{"compound": "bare 4H-SiC(11-20)", "system": "etch step CH3F(g) → CH3 (on 1 Si) + F (on 1 Si) (CH3F breaking its C-F bond), 1.07 nm² cell", "method": "r2SCAN+rVV10", "remark": "its electronic state is in doubt", "zero-point correction to the reaction energy (from the separated reactants to the product) [eV]": 0.00}
{"compound": "hydrogen-passivated silicon (110) surface outside the reaction site", "system": "reaction GeH3* → GeH* + H2(g) (elimination from an adsorbed fragment; the group's H leaves with one of its own H atoms) at two bonded surface atoms (Si-GeH3 and Si-H), lateral cell area of 1.25 nm²", "method": "r2SCAN+rVV10", "remark": "the surface rearranged as it relaxed", "zero-point correction to the reaction energy (to the separated products) [eV]": -0.16}
{"compound": "(10-10) face of GaN with no preadsorbed species", "system": "etch step (*Cl)2(*N)GaCl → the surface without it + GaCl3(g) (GaCl3 leaving; once the site has reacted with 3 Cl2), 0.99 nm² slab model", "method": "r2SCAN+rVV10", "zero-point correction to the reaction energy (to the separated products) [eV]": -0.02}
{"compound": "bare Mo(110)", "system": "reaction InMe3 → InMe2* + Me* (dissociative adsorption), 1.12 nm² cell", "method": "r2SCAN+rVV10", "remark": "other bonds change too", "zero-point correction to the reaction energy (from the separated reactants to the product) [eV]": -0.06}
{"compound": "amorphous-phase Al2SiO5", "system": "reaction Si-O + NH3 → Si-NH2 + H-O of one molecule with one Si-O bond, one reaction site chosen for a low transition state: 1.61 Å bond, attacked Si 4-fold coordinated by O, leaving O linked to 1 Si and 1 Al at 122° from the bond", "method": "r2SCAN+rVV10", "remark": "a learned potential made the glass; other bonds change too; the attacked bond doesn't fully break", "zero-point correction to the reaction energy (from the free gas and the empty glass) [eV]": 0.15}
{"compound": "amorphous-phase HfAl2O5", "system": "reaction Hf-O + HF → Hf-F + H-O of one molecule with one Hf-O bond, one bond chosen as representative, 2.12 Å long, coordination 8 O at the attacked Hf and 3 Hf at the leaving O, angles to the bond at that O 90° and 95°", "method": "r2SCAN+rVV10", "remark": "a learned potential made the glass; other bonds change too; the molecule falls apart with no barrier", "zero-point correction to the reaction energy (from the free gas and the empty glass) [eV]": 0.14}
{"compound": "amorphous InGaZnO4 surface with an OH density of 6.9 nm⁻²", "system": "reaction O-H* + O-AlCl2* → (O)2AlCl* + HCl (later ligand exchange; following O-H* + AlCl3 → O-AlCl2* + HCl; the grafted Al is bonded to one O and one OH of the surface), lateral cell area of 1.16 nm²", "method": "r2SCAN+rVV10", "remark": "may be largely strain; one patch of a glass that a learned potential made; other bonds change too", "zero-point correction to the reaction energy (to the separated products) [eV]": -0.15}
{"compound": "fluorinated m-HfO2(-111), F areal density 18.3 × 10¹⁴ cm⁻²", "system": "ligand transfer F* + Si(CH3)4 → CH3* + SiF(CH3)3, which hands CH3 to a top Hf atom (originally bonded to 5 F and 3 O), A = 1.31 nm² per surface cell", "method": "r2SCAN+rVV10", "remark": "other bonds change too; the product has a lower form; the starting site has a lower form; the surface is metastable, as it has a lower form", "zero-point correction to the reaction energy (from the separated reactants to the separated products) [eV]": 0.00}
{"compound": "amorphous Si3N4 with 4.3 F and 4.3 NH per nm²", "system": "etch step (*N)2SiF2 + H2O(g) → (*N)SiF2(OH) + *NH (H2O breaking the Si-N back bond; once the site has reacted with 1 HF), site with one Si atom initially bonded to two F (1.58, 1.58 Å) and two N (1.73, 1.74 Å), 1.16 nm² surface cell", "method": "r2SCAN+rVV10", "remark": "its edge-sharing tetrahedra may be unusually reactive; one patch of a glass that a learned potential made; one site of one small amorphous model; the surface is metastable, as it has a lower form", "zero-point correction to the reaction energy (from the separated reactants to the product) [eV]": 0.11}
{"compound": "bare Ru(0001)", "system": "reaction GeH4 → GeH3* + H* (dissociative adsorption), 1.01 nm² cell", "method": "r2SCAN+rVV10", "remark": "other bonds change too", "zero-point correction to the reaction energy (from the separated reactants to the product) [eV]": -0.09}
{"compound": "otherwise H-covered Si(110)", "system": "reaction GeH3* → GeH* + H2(g) (elimination from an adsorbed fragment; the group's H leaves with one of its own H atoms) at two bonded surface atoms (Ge-GeH3 and Ge-H), 1.25 nm² cell", "method": "r2SCAN+rVV10", "remark": "the surface rearranged as it relaxed", "zero-point correction to the reaction energy (to the separated products) [eV]": -0.17}
{"compound": "hydroxylated monoclinic ZrO2(-111), with 4.5 bridging OH per nm²", "system": "reaction O-H* + (O)2Zr(NMe2)2* → (O)3Zr(NMe2)* + HNMe2 (later ligand exchange; following O-H* + Zr(NMe2)4 → O-Zr(NMe2)3* + HNMe2 and then O-H* + O-Zr(NMe2)3* → (O)2Zr(NMe2)2* + HNMe2; the grafted Zr is bonded to four O of the surface), 1.33 nm² cell", "method": "r2SCAN+rVV10", "remark": "may be largely strain; the initial surface has a lower form", "zero-point correction to the reaction energy (to the separated products) [eV]": -0.01}